DFT results

A neutral N-on-P antisite in Ga4NPAs2 (space group P-4m2) (32-atom cell, from the pure elements) was studied in PET-OMat-S (machine-learned potential), where its defect formation energy equals 0.8 eV. Within N12-SX, the La2STe2(100) surface (space group Cmc2_1) (film thickness 9.0 Å) is found to have a calculated band gap of 1.8 eV. Within vdW-DF2, a (100) slab of NiPdCaP2 (thickness ≈ 8 Å, La substituted for the outermost Ca) is found to have a density of states within about 0.2 eV of the Fermi level of 0.377 states/eV per atom. the Zn2SiF8(001) surface (space group C2/m) (film thickness 8.5 Å) was studied in PBEsol, where its surface energy equals 0.1 J/m2. the Ta3Ge2(100) surface (space group P4/mbm) (film thickness 13.6 Å) was studied in WC (remark: doubtful: it includes the strain energy of another functional's geometry), where its surface energy equals 2.2 J/m2. Within AM05, the Sn3Au2(10-10) surface (space group R-3c) (film thickness 8.4 Å) (remark: doubtful) is found to have a density of states within about 0.2 eV of the Fermi level of 0.370 states/eV per atom. Po2Bi2Se (space group R-3m) was studied in r2SCAN+D4, where its calculated gap between filled and empty levels equals 0.159 eV. The (100) surface of zinc silicate (Zn2SiO4) (space group I-42m) (film thickness 7.1 Å) was studied in PBEsol, where its surface energy equals 0.9 J/m2.